Simulation summary

crystal  symmetry  system  theory  remark  result  experiment
MgGaAlO4  Imma  neutral Al vacancy, 28-atom cell  DFT (PBE)  -  mean outward shift of the defect site's first shell of neighbours 0.252 Å; largest shift of a host atom 0.278 Å  -
Sb2Te3  Immm  (010) surface, 9.4 Å film  DFT (PBEsol)  -  work function 4.28 eV  Sb2Te3 (R-3m): work function = 4.45 eV
half-Heusler lithium zinc nitride  -  neutral N self-interstitial, 48-atom cell, from the pure elements  MACE-MPA-0 (machine-learned potential)  -  defect formation energy 2.43 eV  -
spinel nickel germanate  -  -  DFT (r2SCAN)  doubtful: it includes the strain energy of another functional's geometry  energy of formation -1.52 eV/atom  -
SnF2 (stannous fluoride)  P41212  (001)-oriented surface, 15.0 Å film  PBE0@PBE  -  electron affinity 2.17 eV  -
SnPb2SiCGe3  Amm2  (010) surface, 8.3 Å film  DFT (PBEsol)  -  density of states within about 0.2 eV of the Fermi level 0.319 states/eV per atom  -
MgInAlO4  R3m  Si substituting for Al, 1 in 4  PBE+D3  doubtful: it includes the strain energy of another functional's geometry  substitution energy 2.54 eV  -
HgS (mercury sulfide)  P63mc  F incorporated on the S sublattice (site 1 of 3), 1 in 18  DFT (PBE)  doubtful: it includes the strain energy of another functional's geometry  substitution energy -1.41 eV  -